First-principles data

[DFT-PBEsol] Ni (Fm-3m, #225), B step (close-packed, with a triangular microfacet) on the (111) surface, vicinal (553), 9.2 Å terraces, step height 1 ML, no reconstruction, Ni site with CN = 7 for r_cut = 2.94 Å: atomic shift from the bulk-truncated position perpendicular to the vicinal plane (positive toward the vacuum) = -0.10 Å, average bond length change relative to bulk = -1.9 %, centre of gravity of the occupied d states referenced to the Fermi energy = -1.69 eV, atomic magnetic moment = 0.74 μB